Simulation summary

* 3-layer stack of InSe in AbbA BccB CbbC stacking, stacking order: bottom → top, anions: uppercase: optB86b-vdW (remark: not checked against measurements) vacuum-aligned VBM (upper-side vacuum) -5.696 eV, conduction-band minimum (CBM) measured from the upper-surface vacuum level -4.885 eV
* a bilayer of WSSe (S-W-Se from the bottom) on MoSe2 in AbA CaC stacking, sites lettered from the bottom, anions in capitals, strained to a common lattice: rev-vdW-DF2 with spin-orbit coupling (remark: not checked against measurements) E_v(K) vs. top-surface vacuum level -4.674 eV, VBM weight on layer 1 from the bottom 99 %, VBM weight on layer 2 from the bottom 1 %, K-valley conduction band edge E_c relative to the vacuum level on the upper side -3.721 eV, fraction of the CBM probability density in layer 1 from the bottom 0.00 %, fraction of the CBM probability density in layer 2 from the bottom 100 %
* bilayer of GaSe-type Ga2SSe (Se-Ga-Ga-S from the bottom) on H-MoTe2 in AbA BaaB stacking, site letters run upward, cations lowercase and anions uppercase, layers constrained to equal in-plane lattice constants: HSE06 on r2SCAN+rVV10 geometries (remark: not checked against measurements) E_v(K) vs. top-surface vacuum level -5.466 eV, VBM weight on layer 1 from the bottom 100 %, VBM weight on layer 2 from the bottom 0.00 %, K-valley conduction band edge E_c relative to the vacuum level on the upper side -4.118 eV, fraction of the CBM probability density in layer 1 from the bottom 100 %, fraction of the CBM probability density in layer 2 from the bottom 0.00 %
* antiparallel bilayer of boron phosphide on WS2 in AbA Ba stacking, site letters run upward, cations lowercase and anions uppercase, layers constrained to equal in-plane lattice constants: HSE06 on r2SCAN+rVV10 geometries (remark: not checked against measurements) E_v(K) vs. top-surface vacuum level -5.439 eV, VBM weight on layer 1 from the bottom 1 %, VBM weight on layer 2 from the bottom 99 %, K-valley conduction band edge E_c relative to the vacuum level on the upper side -4.088 eV, fraction of the CBM probability density in layer 1 from the bottom 4 %, fraction of the CBM probability density in layer 2 from the bottom 96 %
* a bilayer of WSSe (S-W-Se from the bottom) on WSSe (Se-W-S from the bottom) in AbA BcB stacking, sites lettered from the bottom, anions in capitals: LDA (remark: not checked against measurements) vacuum-aligned VBM (upper-side vacuum) -4.715 eV, conduction-band minimum (CBM) measured from the upper-surface vacuum level -3.736 eV
* 5-layer stack of BN in Ab Bc Ab Ba Ab stacking, stacking order: bottom → top, anions: uppercase: HSE06 on r2SCAN+rVV10 geometries (remark: not checked against measurements) valence band maximum with respect to the top-side vacuum level, at 0.93 of the Γ→K distance -6.622 eV, VBM weight on layer 1 from the bottom 1 %, VBM weight on layer 2 from the bottom 2 %, VBM weight on layer 3 from the bottom 22 %, VBM weight on layer 4 from the bottom 43 %, VBM weight on layer 5 from the bottom 32 %
* a stack of α-In2Se3-type Ga2Se3 (fourfold side down), α-In2Se3-type Ga2Se3 (fourfold side up) and α-In2Se3-type Ga2Se3 (fourfold side down) (bottom to top) in AbBcA BcAaB AbBcA stacking, sites lettered from the bottom, anions in capitals: r2SCAN+rVV10 (remark: not checked against measurements) VB maximum at 0.32 of the Γ-to-M segment (upper vacuum level set to zero) -6.352 eV, VBM weight on layer 1 from the bottom 52 %, VBM weight on layer 2 from the bottom 48 %, VBM weight on layer 3 from the bottom 1 %, E_CBM(Γ) − E_vac (top side) -5.144 eV, fraction of the CBM probability density in layer 1 from the bottom 18 %
* 5-layer stack of WSe2 in AbA CaC AbA CaC AcA stacking, stacking order: bottom → top, anions: uppercase: HSE06 on r2SCAN+rVV10 geometries (remark: not checked against measurements) vacuum-aligned VBM at Γ (upper-side vacuum) -5.220 eV, VBM weight on layer 1 from the bottom 6 %, VBM weight on layer 2 from the bottom 26 %, VBM weight on layer 3 from the bottom 41 %, VBM weight on layer 4 from the bottom 23 %, VBM weight on layer 5 from the bottom 4 %
* AbA BcB-stacked MoSe2 bilayer at 0° twist, 2 GPa out-of-plane compression, bottom-to-top site notation, anions capitalized: LDA (remark: not checked against measurements) vacuum-aligned VBM (upper-side vacuum) -5.160 eV, conduction-band minimum (CBM) measured from the upper-surface vacuum level -4.248 eV
* 5-layer stack of MoS2 in AbA CaC BcB CbC BaB stacking, stacking order: bottom → top, anions: uppercase: LDA (remark: not checked against measurements) vacuum-aligned VBM (upper-side vacuum) -5.452 eV, conduction-band minimum (CBM) measured from the upper-surface vacuum level -4.671 eV
* two-layer HfS2 in parallel orientation (bottom layer AbC, top layer BcA), stacking order: bottom → top, anions: uppercase: HSE06 on r2SCAN+rVV10 geometries (remark: not checked against measurements) vacuum-aligned VBM at Γ (upper-side vacuum) -6.990 eV, VBM weight on layer 1 from the bottom 50 %, VBM weight on layer 2 from the bottom 50 %, CB edge position (M point) vs. top vacuum level -5.042 eV, fraction of the CBM probability density in layer 1 from the bottom 50 %, fraction of the CBM probability density in layer 2 from the bottom 50 %
* antiparallel bilayer of GaSe-type AlS on H-MoTe2 in AbA BaaB stacking, site letters run upward, cations lowercase and anions uppercase, layers constrained to equal in-plane lattice constants: r2SCAN+rVV10 (remark: not checked against measurements) E_v(K) vs. top-surface vacuum level -5.036 eV, VBM weight on layer 1 from the bottom 100 %, VBM weight on layer 2 from the bottom 0.00 %, CB edge position (M point) vs. top vacuum level -4.049 eV, fraction of the CBM probability density in layer 1 from the bottom 3 %, fraction of the CBM probability density in layer 2 from the bottom 97 %